| compound | space group | case | functional | result |
|---|---|---|---|---|
| fergusonite yttrium niobate | - | at 600 K | r2SCAN | κ_lat 2.8 W m⁻¹ K⁻¹; κ_lat without phonon-isotope scattering 2.8 W m⁻¹ K⁻¹; κ_lat (grain size 100 nm) 2.5 W m⁻¹ K⁻¹; lattice thermal diffusivity αL 0.90 mm²/s; isochoric heat capacity Cv 3.10 MJ/(m³ K); heat-capacity-weighted anharmonic phonon linewidth as a percentage of frequency 5.1 |
| MoO3 | Pna21 | at 600 K | r2SCAN | κ_lat 3.0 W m⁻¹ K⁻¹; κ_lat without phonon-isotope scattering 3.0 W m⁻¹ K⁻¹; κ_lat (grain size 100 nm) 2.8 W m⁻¹ K⁻¹; lattice thermal diffusivity αL 1.1 mm²/s; isochoric heat capacity Cv 2.75 MJ/(m³ K); heat-capacity-weighted anharmonic phonon linewidth as a percentage of frequency 4.9 |
| double perovskite Ca2AlNbO6 | - | at 300 K | r2SCAN | κ_lat 6.6 W m⁻¹ K⁻¹; κ_lat without phonon-isotope scattering 6.7 W m⁻¹ K⁻¹; κ_lat (grain size 100 nm) 4.8 W m⁻¹ K⁻¹; lattice thermal diffusivity αL 2.3 mm²/s; isochoric heat capacity Cv 2.83 MJ/(m³ K); heat-capacity-weighted anharmonic phonon linewidth as a percentage of frequency 1.9 |
| PtSnS4 | P2/m | at 300 K | r2SCAN+rVV10 | κ_lat 27 W m⁻¹ K⁻¹; κ_lat without phonon-isotope scattering 28 W m⁻¹ K⁻¹; κ_lat (grain size 100 nm) 12 W m⁻¹ K⁻¹; lattice thermal diffusivity αL 15 mm²/s; isochoric heat capacity Cv 1.76 MJ/(m³ K); heat-capacity-weighted anharmonic phonon linewidth as a percentage of frequency 0.69 |
| SrAgSeF | P4/nmm | at 300 K | r2SCAN | lattice thermal conductivity (κl) along [100] 1.5 W m⁻¹ K⁻¹; lattice thermal conductivity along the b axis 1.5 W m⁻¹ K⁻¹; LTC along the c-axis 0.55 W m⁻¹ K⁻¹ |
| Cd3BeS4 | P-43m | at 300 K | r2SCAN | κ_lat 7.8 W m⁻¹ K⁻¹; κ_lat without phonon-isotope scattering 8.1 W m⁻¹ K⁻¹; κ_lat (grain size 100 nm) 3.5 W m⁻¹ K⁻¹; lattice thermal diffusivity αL 4.7 mm²/s; isochoric heat capacity Cv 1.67 MJ/(m³ K); heat-capacity-weighted anharmonic phonon linewidth as a percentage of frequency 1.4 |
| thallium bismuth telluride | R-3m | at 300 K | r2SCAN+rVV10 | lattice thermal conductivity (κl) along [100] 1.3 W m⁻¹ K⁻¹; lattice thermal conductivity along the b axis 1.3 W m⁻¹ K⁻¹; LTC along the c-axis 1.1 W m⁻¹ K⁻¹ |
| SrTb2O4 | Pnma | at 300 K | r2SCAN | lattice thermal conductivity (κl) along [100] 2.6 W m⁻¹ K⁻¹; lattice thermal conductivity along the b axis 6.8 W m⁻¹ K⁻¹; LTC along the c-axis 2.6 W m⁻¹ K⁻¹ |
| titanium pyroarsenate | P2_1/c | at 300 K | r2SCAN | lattice thermal conductivity (κl) along [100] 3.3 W m⁻¹ K⁻¹; lattice thermal conductivity along the b axis 2.4 W m⁻¹ K⁻¹; LTC along the c-axis 2.7 W m⁻¹ K⁻¹ |
| La2FeAlO6 | R-3 | at 600 K | r2SCAN+U | κ_lat 2.2 W m⁻¹ K⁻¹; κ_lat without phonon-isotope scattering 2.2 W m⁻¹ K⁻¹; κ_lat (grain size 100 nm) 2.1 W m⁻¹ K⁻¹; lattice thermal diffusivity αL 0.65 mm²/s; isochoric heat capacity Cv 3.35 MJ/(m³ K); heat-capacity-weighted anharmonic phonon linewidth as a percentage of frequency 6.9 |
| Na3Li3Sc2F12 garnet | - | at 300 K | r2SCAN | κ_lat 1.5 W m⁻¹ K⁻¹; κ_lat without phonon-isotope scattering 1.5 W m⁻¹ K⁻¹; κ_lat (grain size 100 nm) 1.4 W m⁻¹ K⁻¹; lattice thermal diffusivity αL 0.51 mm²/s; isochoric heat capacity Cv 2.84 MJ/(m³ K); heat-capacity-weighted anharmonic phonon linewidth as a percentage of frequency 7.6 |
| copper(II) phosphate | P-1 | at 300 K | r2SCAN | κ_lat 5.5 W m⁻¹ K⁻¹; κ_lat without phonon-isotope scattering 5.6 W m⁻¹ K⁻¹; κ_lat (grain size 100 nm) 4.0 W m⁻¹ K⁻¹; lattice thermal diffusivity αL 2.2 mm²/s; isochoric heat capacity Cv 2.56 MJ/(m³ K); heat-capacity-weighted anharmonic phonon linewidth as a percentage of frequency 2.0 |